Calculated properties

Within r2SCAN+rVV10, amorphous In30Zn29Sn27Ge14 oxide (remark: a learned potential made the glass; this method failed its lab check; its conductivities tend to be low) is found to have a Allen-Feldman thermal conductivity at 300 K of 0.747 W/(m K) and a thermal diffusivity at 300 K of 0.298 mm²/s.
Ge$_{0.12}$As$_{0.06}$Sb$_{0.13}$Se$_{0.69}$ glass was studied in a learned potential, where its density equals 4.453 g/cm³ and its number density equals 32.101 atoms/nm³.